Computed values

With r2SCAN+rVV10, we obtain for C8H6CrS4 (space group No. 2) a theoretical lowest direct bandgap of 2.188 eV.

Calculations on Ca1 Ga3 Li1 (space group No. 119) (-4.5% uniaxial strain along [100]) with sX-LDA yield a DOS within ~0.2 eV of E_F of 0.316 states/eV per atom.

With PBEsol, we obtain for Fe1 Ni2 Ta1 (space group No. 139) a DOS within ~0.2 eV of E_F of 0.792 states/eV per atom, an avg. Fermi velocity v_F of 2.699 10⁵ m/s, a spin polarisation of the electronic states near the Fermi level of -58.19 %, a maximum spin magnetic moment on a single atom of 1.627 μ_B and a ΔE (vs. Amm2 phase) of 17.32 meV atom⁻¹.

Calculations on Mg1 N5 Zr4 (space group No. 71) (+3% biaxial strain in the (001) plane, other dimensions held) with BEEF-vdW yield a DOS within ~0.2 eV of E_F of 0.276 states/eV per atom, an elastic strain energy of 33.72 meV atom⁻¹ and an average in-plane normal stress (+ tensile, − compressive) of 14.36 GPa.

With r²SCAN, we obtain for Ag2AuSb4 (space group C2/m) (+0.5% biaxial strain in the (001) plane) a maximum first-shell bond length around gold of 2.925 Å and a relative change in the (001) interplanar spacing of -1.137 %.

Calculations on Co1 Pd5 (space group No. 65) with PET-OMat-S (machine-learned potential) yield a Hill shear modulus of 57.28 GPa, a VRH Young's modulus of 153.0 GPa, a Poisson's ratio from the Hill-averaged bulk and shear moduli of 0.336, a longitudinal wave velocity of the polycrystalline aggregate of 4.565 km s⁻¹, a transverse wave speed c_T in a polycrystalline solid of 2.269 km s⁻¹ and an elastic Debye temperature θ_D of 309.4 K.

With PBE0, we obtain for Hg1 Se3 Te1 Zn3 (space group No. 160) a theoretical lowest direct bandgap of 1.741 eV.

With r²SCAN, we obtain for Cu5 O8 (space group No. 216) (remark: doubtful) a volume per atom of 10.5 Å^3/atom.